Computed values

*N2O → *N2 + *O on Mo(110) predosed with chlorine to 8.9 atoms nm⁻², lateral cell area: 1.12 nm²
functional: harmonic transition-state theory on rev-vdW-DF2
remark: this method missed its lab check on clean surfaces' barriers; the layer rearranges into a higher form than its reference, and a lower one may exist; the barrier may be far too high, as the path may not begin at the reactant's lowest pose
lg(k_rev/s⁻¹) at 300 °C, site-normalised, unit coverages: -18.7